Q: What does CCSD(T)//ωB97X-D3(BJ) give for the NH₂⁻ + AlF₂ fragmentation channel in DEA to gaseous AlF₂(NH₂) (remark: not checked against measurements)?
A: The thermochemical reaction threshold ΔE(0 K) is 3.90 eV.

Task: estimate the HSE06 on r2SCAN+rVV10 geometries result for an antiparallel SnS₂/GaS heterobilayer with AbbA BaC stacking (SnS₂ on top) (sites lettered from the bottom, anions in capitals, strained to a common lattice) (remark: not checked against measurements).
Answer: VBM energy at 0.24 of the way from Γ to K, with the vacuum level above the slab set to zero -6.673 eV, share of the VBM partial charge density in layer 1 from the bottom 93 %, share of the VBM partial charge density in layer 2 from the bottom 7 %, E_CBM(M) − E_vac (top side) -4.902 eV, wavefunction weight on layer 1 from the bottom at the conduction band edge Ec 2 % and wavefunction weight on layer 2 from the bottom at the conduction band edge Ec 98 %

Q: What does RPBE//r2SCAN+rVV10 give for the reaction O(surface) + Cl2(g) → 2 Cl(surface) + 1/2 O2(g) on Cl-substituted m-ZrO₂(-111), initially bare, with 0.8 O per nm² removed and 2 Cl added for each (1.33 nm² cell) (remark: not checked against measurements)?
A: The average reaction energy from zero to this coverage is -0.82 eV.

Q: What does rev-vdW-DF2 give for Ru(cymene)(tmm) adsorbed on Ru(0001) (cymene: p-cymene, tmm: trimethylenemethane)?
A: The d(C_ads–Ru_surf), shortest is 2.27 Å, the d(H_ads–Ru_surf), shortest is 1.90 Å, the length of the longest Ru-C bond within the adsorbed species is 2.32 Å, the largest C-C bond length inside the adsorbate is 1.53 Å and the internal C-H bond length of the adsorbate is 1.15 Å.